With r²SCAN on r²SCAN+rVV10 geometries, we obtain for one NH3 molecule in phosphosilicate glass (PSG) with P:Si = 1:8 (Si$_{32}$P$_{4}$O$_{74}$ model) (remark: not checked against measurements; the glass is a bond-switching model) an insertion energy at the most favorable site (from the gas phase, negative when bound, median across 5 cells) of -0.51 eV.
With r²SCAN+rVV10, we obtain for one Cl2 molecule in amorphous SiOCN with 11% H (modelled as Si40O40N18C10H14) (remark: not checked against measurements; the glass is a bond-switching model; for the intact gas, which may also react with the glass) an insertion energy at the most favorable site (from the gas phase, negative when bound, median across 5 cells) of -0.66 eV and a ZPE-corrected solution energy at the most stable site (relative to the free gas, negative if bound, median of 5 cells) of -0.64 eV.
Calculations on one He atom in amorphous Ta2O5 with rev-vdW-DF2 on r²SCAN+rVV10 geometries (remark: not checked against measurements; a learned potential made the glass) yield an insertion energy at the most favorable site (from the gas phase, negative when bound, median across 5 cells) of -0.01 eV.
With PBE0-D3(BJ) on r²SCAN+rVV10 geometries, we obtain for one HF molecule in OSG (SiCOH) with one methyl group per three Si atoms (modeled as Si$_{30}$C$_{10}$O$_{55}$H$_{30}$) (remark: not checked against measurements; the glass is a bond-switching model) an insertion energy at the most favorable site (from the gas phase, negative when bound, median across 5 cells) of -0.48 eV.
Calculations on one Xe atom in hydrogenated amorphous carbon (a-C:H) with 36% H (modelled as C96H54) with r²SCAN+rVV10 (remark: not checked against measurements; the glass is a bond-switching model) yield an insertion energy at the most favorable site (from the gas phase, negative when bound, median across 5 cells) of -0.22 eV and a ZPE-corrected solution energy at the most stable site (relative to the free gas, negative if bound, median of 5 cells) of -0.21 eV.
With r²SCAN+rVV10, we obtain for one Kr atom in normal-density amorphous SiO$_{2}$ generated by bond switching (remark: not checked against measurements; the glass is a bond-switching model) an insertion energy at the most favorable site (from the gas phase, negative when bound, median across 5 cells) of -0.29 eV and a ZPE-corrected solution energy at the most stable site (relative to the free gas, negative if bound, median of 5 cells) of -0.28 eV.
Calculations on one CO molecule in hydrogenated amorphous silicon carbonitride (SiCN:H) with 21% H (modelled as Si46N32C26H28) with r²SCAN+rVV10 (remark: not checked against measurements; the glass is a bond-switching model; for the intact gas, which may also react with the glass; in some cells counted from a lower form of the glass) yield an insertion energy at the most favorable site (from the gas phase, negative when bound, median across 5 cells) of -0.32 eV and a ZPE-corrected solution energy at the most stable site (relative to the free gas, negative if bound, median of 5 cells) of -0.30 eV.
Calculations on one CO2 molecule in organosilica glass (SiCOH) with Si:CH3 = 3:2 (model composition Si$_{27}$C$_{18}$O$_{45}$H$_{54}$) with r²SCAN+rVV10 (remark: not checked against measurements; the glass is a bond-switching model) yield an insertion energy at the most favorable site (from the gas phase, negative when bound, median across 5 cells) of -0.40 eV and a ZPE-corrected solution energy at the most stable site (relative to the free gas, negative if bound, median of 5 cells) of -0.38 eV.
Calculations on one HCl molecule in sp²-hybridized amorphous BN with r²SCAN on r²SCAN+rVV10 geometries (remark: not checked against measurements; the glass is a bond-switching model; for the intact gas, which may also react with the glass) yield an insertion energy at the most favorable site (from the gas phase, negative when bound, median across 5 cells) of -0.08 eV.
Calculations on one Xe atom in hydrogenated amorphous silicon-carbon alloy (a-SiC:H) with 42 at.% H (model composition Si$_{40}$C$_{44}$H$_{60}$) with rev-vdW-DF2 on r²SCAN+rVV10 geometries (remark: not checked against measurements; the glass is a bond-switching model) yield an insertion energy at the most favorable site (from the gas phase, negative when bound, median across 5 cells) of 0.66 eV.
With r²SCAN on r²SCAN+rVV10 geometries, we obtain for one Kr atom in amorphous SiBCN with 8% H (modelled as Si28B24N54C8H10) (remark: not checked against measurements; the glass is a bond-switching model; in some cells counted from a lower form of the glass) an insertion energy at the most favorable site (from the gas phase, negative when bound, median across 5 cells) of 0.00 eV.
Calculations on one CH4 molecule in organosilicate glass (SiCOH) with 25% of its bridges as Si-CH$_{2}$-Si (Si$_{32}$C$_{16}$O$_{48}$H$_{32}$ model) with rev-vdW-DF2 on r²SCAN+rVV10 geometries (remark: not checked against measurements; the glass is a bond-switching model) yield an insertion energy at the most favorable site (from the gas phase, negative when bound, median across 5 cells) of -0.32 eV.